Simulation summary

With RPBE on rescaled PBEsol geometries, we obtain for the solute Cd on the (100) surface of Ni [Fm-3m] (unreconstructed, with the step along [011], on the vicinal (9 -1 1) surface with terraces 11.0 Å wide, one Cd per 7.3 Å of step, with Cd as an adatom on the terrace) a magnetic moment on the Cd atom of 0.0 μ_B.